First-principles data

At the DFT-r2SCAN level, Mg2Pd3Cu (P4/mmm) shows an unscreened plasma energy of the conduction electrons of 5.34 eV, a smallest eigenvalue of the unscreened plasma frequency tensor of 4.60 eV, a −ε1/ε2 at 633 nm of 0.71, a solar absorptance αs (opaque) of 32 %, a daylight transmission at 10 nm thickness of 32 % and a width of the hyperbolic region of 0.00 eV.
According to DFT-r2SCAN, Na2Ru3O8 (C2/m) has a net magnetic moment μ of 0.00 μB/atom.
At the DFT-r2SCAN level, ordered YGa1.5Al0.5 (Cm) shows a C46 of -3.0 GPa.
According to DFT-r2SCAN, Sr3Rh2Zn9 (Immm) has a rhodium 4d occupation number per atom of 8.9, a barycentre of the filled part of the Rh 4d band referenced to the Fermi energy of -2.15 eV, a zinc 3d occupation number per atom of 10 and a barycentre of the filled part of the Zn 3d band referenced to the Fermi energy of -7.41 eV.
According to r2SCAN+rVV10, NaCuThTe3 (Cmcm) has an electron m* (∥ a) of 0.48 m₀, a me* along b of 1.1 m₀ and an electron effective mass me* along the c direction of 1.9 m₀.
According to DFT-r2SCAN, CaMgPt2Al2 (P-3m1) has a CIE L* of 84, a CIE 1976 a* coordinate of -11, a b* value of 25 and a CIELAB chroma C* of 27.
At the DFT-r2SCAN level, LaZrCo10 (Pmmm) shows a μ_La of -0.26 μ_B and a μ_Zr of -0.47 μ_B.
According to DFT-r2SCAN, Co6NiAs4 (P-6m2) has a saturation magnetisation μ_0M_s of 0.20 T and a Fermi-level spin polarization of -29 %.
According to DFT-r2SCAN, LaAu3In4 (P4/mmm) has a Drude plasma energy ħΩ_p of 5.39 eV, an RMS Fermi velocity of 7.88 ×10⁵ m/s, a ρ·λ of 14.1 ×10⁻¹⁶ Ω m², a smallest principal plasma frequency of 3.69 eV, a maximum plasma frequency of 6.06 eV and a ρ0λ along the best axis of 11.2 ×10⁻¹⁶ Ω m².
According to r2SCAN+rVV10, C8H24Cl2N2Si4 (P21/c) has an energy above the convex hull of 29 meV/atom, an atomisation energy per atom of 4.14 eV/atom and a mass density of 1.28 g/cm^3.
According to r2SCAN+rVV10, AuScTe2 (P-421m) has a Pugh's ductility index (B/G) of 2.21, a compressional wave velocity of 3.40 km/s, a transverse wave speed cT of 1.81 km/s, a Debye velocity of 2.02 km/s, a Debye temperature (ΘD) of 204 K and a theoretical minimum κL of 0.45 W m⁻¹ K⁻¹.
At the DFT-r2SCAN level, Mg8Pd2Sn (C2/m) shows an electric field gradient Vzz at Sn of 7.49 ×10²¹ V/m² and a quadrupole asymmetry parameter for tin of 0.05.
According to DFT-r2SCAN, PdPt9Sb2 (P4/mmm) has an unscreened plasma energy of the conduction electrons of 3.26 eV, a smallest eigenvalue of the unscreened plasma frequency tensor of 2.46 eV, a lowest volume plasmon energy Ep of 23.27 eV, a −ε1/ε2 at 633 nm of 0.18, a solar absorptance αs (opaque) of 36 % and a daylight transmission at 10 nm thickness of 16 %.
At the DFT-r2SCAN level, CoNi3Cu2 (P-3m1) shows a Co 3d contribution to N(EF) in states per eV per Co atom of 1.37, a Ni 3d contribution to N(EF) in states per eV per Ni atom of 1.12 and a Cu 3d contribution to N(EF) in states per eV per Cu atom of 0.16.
According to r2SCAN+U shifted to the HSE06 gap, MnGe2F6 (P21/c) has a n (E ∥ b, λ = 589 nm) of 1.58, a refractive index at 589 nm in a direction 10° from the a axis of 1.59 and a refractive index at 589 nm for light polarized nearly perpendicular to the ab plane of 1.70.
According to DFT-r2SCAN, Mn3Ru3ZnP4 (P-6m2) has a size of the Ru NMR quadrupolar coupling CQ of 82.0 MHz, a max. NQR freq. (Ru) of 21.8 MHz, an electric field gradient Vzz at Zn of 1.77 ×10²¹ V/m², a quadrupole asymmetry parameter for zinc of 0.00, a size of the Zn NMR quadrupolar coupling CQ of 5.22 MHz and a max. NQR freq. (Zn) of 1.57 MHz.